DFT results

r²SCAN predicts that La3BiSe2 (P-3m1, #164) ((0001)-plane biaxial strain: +1%) has a volume per atom of 31.4 Å^3/atom.
r²SCAN predicts that Lu2NBi (P4/nmm) has a volume per atom of 21.8 Å^3/atom.